First-principles data

compound & symmetry & system & functional & remark & result \\
\hline
reidite (ZrSiO₄) & - & Sb replacing Zr, on 1 of 4 sublattice sites & DFT-r2SCAN & - & unit-cell parameter a 4.745 Å; length of lattice vector c 10.64 Å; average bond length at the dopant site (8 nearest neighbors) 2.253 Å; ΔV/V (per-atom volumes) 1.294 % \\
Mo2Al & P-3m1 & (10-11) surface, 8.8 Å film & DFT-PBEsol & - & near-Fermi-level density of states (DOS, window half-width ≈ 0.2 eV) 0.689 states/eV per atom \\
orthorhombic LaInO₃ & Pnma & - & DFT-r2SCAN & - & computed bandgap 3.5 eV \\
BaIrNiZn & R3m & Au replacing Zn, on 1 of 8 sublattice sites & DFT-r2SCAN & - & ΔE_sub 0.2 eV \\
V₆Fe₇ & R3̄m & (101̄1) slab, 11.8-Å-thick slab & DFT-r2SCAN & doubtful & magnetization M 1.0 μ_B/atom \\
MnNiP & P4/nmm & (1 0 0) slab, 8.4-Å-thick slab & DFT-HSE06 & doubtful: it includes the strain energy of another functional's geometry & surface energy γ 1.3 J m⁻² \\
Sr₃Pt₇Zn₂ & C2/m & Ga replacing Zn, on 1 of 6 sublattice sites & PET-OMat-S (machine-learned potential) & - & ΔE_sub -0.3 eV \\
Hg₃ZrSe₂Br₆ & P2₁/c & (0 0 1) slab, 20.3-Å-thick slab & r2SCAN+D3(BJ)-ATM & - & computed bandgap 1.6 eV \\
PbSnS₂ & P1̄ & neutral Sn vacancy defect, 32 atoms per supercell & DFT-r2SCAN & doubtful: the cells may differ in a second way, such as a distortion that only some of them made, so their differences needn't come from the stated change & largest host-atom relaxation distance 0.422 Å \\
NbRu₂RhAl₂ & P4mm & - & AM05 & - & near-Fermi-level density of states (DOS, window half-width ≈ 0.4 eV) 0.509 states/eV per atom \\
Ru₃Ni₂Al₅ & P2/m & - & PET-OMat-S (machine-learned potential) & - & atomic volume 13 A^3/atom \\
Ti₃TaGa₂C₂ & P3m1 & (112̄0) slab, 7.6-Å-thick slab & DFT (LDA) & doubtful: it includes the strain energy of another functional's geometry & surface energy γ 2.9 J m⁻² \\